DFT results

BS (space group P63/mmc) by r²SCAN => density of states within about 0.2 eV of the Fermi level 0.172 states/eV per atom, mean Fermi velocity 11.10 10⁵ m/s
rhombohedral BaNi2Si (space group R3m) by HSE => density of states within about 0.2 eV of the Fermi level 0.635 states/eV per atom
Zr3Au2 (space group I4/mmm) by GGA-PBEsol => density of states within about 0.2 eV of the Fermi level 0.960 states/eV per atom, shear modulus (Hill average) 54.10 GPa, Young's modulus (Hill average) 141.9 GPa, elastic constant C11 169.4 GPa, elastic constant C12 109.9 GPa, elastic constant C13 100.0 GPa
V6O (space group P-31m), on the lattice of Ti6O by r²SCAN => density of states within about 0.2 eV of the Fermi level 1.744 states/eV per atom
hexagonal manganese monosulfide (MnS) (space group P63mc), in the MgS lattice by LDA+SOC => density of states within about 0.2 eV of the Fermi level 0.545 states/eV per atom, largest spin moment on one atom 4.267 μB, largest orbital moment on one atom, in size 0.006 μB [lab value: unstrained MnS (wurtzite, P63mc): ordered moment 5 μB (for Mn)]
tetragonal ZnLa2C2 (space group I4/mmm) by WC => density of states within about 0.2 eV of the Fermi level 0.317 states/eV per atom
rhombohedral In3Se (space group R-3m) by DFT-LDA => density of states within about 0.2 eV of the Fermi level 0.394 states/eV per atom, mean Fermi velocity 9.012 10⁵ m/s
Ta7Ni (space group I4/mmm) by MS-PBEl => density of states within about 0.2 eV of the Fermi level 0.727 states/eV per atom
orthorhombic Zr3Co2Cu (space group Cmmm) by DFT-LDA => density of states within about 0.2 eV of the Fermi level 0.975 states/eV per atom
Co4CuSn5 (space group P4/mmm) by HSE => density of states within about 0.2 eV of the Fermi level 0.289 states/eV per atom, spin polarisation near the Fermi level 18.22 %, largest spin moment on one atom 1.380 μB
KLaRu2O6 (space group P4/mmm) by r²SCAN => density of states within about 0.2 eV of the Fermi level 0.202 states/eV per atom, spin polarisation near the Fermi level -80.60 %, largest spin moment on one atom 1.397 μB
cubic Y2AuMg (space group Fm-3m), (111)-plane biaxial strain: -2% by WC => density of states within about 0.2 eV of the Fermi level 0.847 states/eV per atom, mean Fermi velocity 3.364 10⁵ m/s
tetragonal Ti4PtGa (space group I422), (110)-plane biaxial strain: +2.4% by MGGAC => density of states within about 0.2 eV of the Fermi level 1.169 states/eV per atom
rhombohedral WC2 (space group R-3m) by r²SCAN => density of states within about 0.2 eV of the Fermi level 0.266 states/eV per atom, mean Fermi velocity 9.330 10⁵ m/s, shear modulus (Hill average) 130.2 GPa, Young's modulus (Hill average) 351.3 GPa, elastic constant C11 767.4 GPa, elastic constant C12 158.8 GPa
rhombohedral Mg4Co2NiZn (space group R-3m) by HSE03 => density of states within about 0.2 eV of the Fermi level 0.335 states/eV per atom, spin polarisation near the Fermi level -17.93 %, largest spin moment on one atom 1.908 μB
orthorhombic BaCuZn2 (space group Cmcm) by MS1 => density of states within about 0.2 eV of the Fermi level 0.481 states/eV per atom
tetragonal GaCu2Ag (space group P4/mmm), in the AuCu2Ag lattice by r²SCAN => density of states within about 0.2 eV of the Fermi level 0.290 states/eV per atom, mean Fermi velocity 10.96 10⁵ m/s, shear modulus (Hill average) 24.43 GPa, Young's modulus (Hill average) 67.66 GPa, elastic constant C11 135.0 GPa, elastic constant C12 63.00 GPa
tetragonal YbMn2Pb2 (space group I4/mmm) by GGA-PBEsol (remark: not the ground state; doubtful) => density of states within about 0.2 eV of the Fermi level 0.810 states/eV per atom, spin polarisation near the Fermi level -48.57 %
trigonal Pt2Mg3 (space group P-3m1) by AM05 => density of states within about 0.2 eV of the Fermi level 0.374 states/eV per atom, shear modulus (Hill average) 40.94 GPa, Young's modulus (Hill average) 107.2 GPa, elastic constant C11 143.6 GPa, elastic constant C12 71.77 GPa, elastic constant C13 57.07 GPa
TiAu4 (space group I4/m), -1% biaxial strain in the (001) plane by r²SCAN (remark: doubtful: the average over energy may be far from the value at the Fermi level itself, and can even change the other way) => density of states within about 0.2 eV of the Fermi level 0.635 states/eV per atom
orthorhombic ordered Ge0.5Si3.5C (space group Imm2), external pressure of 6 GPa by DFT-LDA => density of states within about 0.2 eV of the Fermi level 0.224 states/eV per atom
Sc2TaCo (space group Imm2), -1% biaxial strain in the (010) plane by HSEsol => density of states within about 0.2 eV of the Fermi level 0.468 states/eV per atom, mean Fermi velocity 4.457 10⁵ m/s, energy relative to the unstrained cell 3.342 meV/atom, mean in-plane stress, positive in tension -3.012 GPa
Y2SiSe (space group R-3m) by TM => density of states within about 0.2 eV of the Fermi level 0.248 states/eV per atom, mean Fermi velocity 4.627 10⁵ m/s
Al4W5 (space group I4/mmm) by HISS => density of states within about 0.2 eV of the Fermi level 0.418 states/eV per atom